## CH2CH(C)C(CCH)CHC(ads) → CH2CHC(CCH)CHC(ads) + C(ads) on Ru(10-15)
rev-vdW-DF2 results
length of the breaking C-C bond at the TS: 2.00 Å
absolute value of the transition-state imaginary frequency, frozen slab: 329 1/cm
net QTAIM charge on the adsorbate in the transition state: -1.69 e
ΔE_ZPE‡ for the forward reaction: -0.05 eV